Compound, Space group, System, Method, Remark, Ratio of majority-spin to total ballistic conductance [%]
hexagonal VSi2, "P6222, #180", "suspended 0.65 nm diameter [2-1-10]-oriented nanowire, wire stoichiometry V4Si8, 12 atoms in the 1D unit cell, temperature 300 K, axial current flow", RPBE on rescaled r2SCAN geometries, not checked against measurements; partly reconstructed from the ideal cut; functionals differ widely on its moments, 55